First-principles data

Calculations on Y3Sb2Te (space group P-3m1) with OFR2 (remark: doubtful: it includes the strain energy of another functional's geometry) yield a formation energy per atom of -1.4 eV atom⁻¹.
Calculations on ZnMgGe2P4 (space group I-4) with HSE yield a formation energy per atom of -0.3 eV atom⁻¹.
Calculations on HfSc3C2S2 (space group P3m1) with r²SCAN yield a formation energy per atom of -1.6 eV atom⁻¹.
With mBEEF, we obtain for hexagonal CsVCl3 (space group P63/mmc) (remark: not the ground state; doubtful: it includes the strain energy of another functional's geometry) a formation energy per atom of -2.0 eV atom⁻¹.
Calculations on Pb2RuNaO6 (space group P2_1/c) with SevenNet-l3i5 (machine-learned potential) yield a formation energy per atom of -1.1 eV atom⁻¹.
With GGA-PBEsol, we obtain for Pt2FeTi (space group I4/mmm) a formation energy per atom of -0.7 eV atom⁻¹.
With PET-MAD-S 1.6 (machine-learned potential), we obtain for AlHgZn2Sr2 (space group P-6m2) a formation energy per atom of -0.3 eV atom⁻¹.
Calculations on GaKTe2 (space group I-42d) with LDA yield a formation energy per atom of -0.7 eV atom⁻¹.